When gaseous WMe6⁺ (doublet, rearranged, cation of: hexamethyltungsten) is calculated with ωB97X-D3(BJ), the Hirshfeld charge on W is 0.75 e and the unpaired spin population on tungsten from Hirshfeld analysis is 0.83.

When gaseous WF3 (name: tungsten trifluoride) is calculated with ωB97X-D3(BJ) (remark: a ground state's spin is unsure), the Hirshfeld charge on W is 0.69 e, the Hirshfeld atomic charge of each F is -0.23 e, the unpaired spin population on tungsten from Hirshfeld analysis is 2.73 and the Hirshfeld spin density on each fluorine atom is 0.09.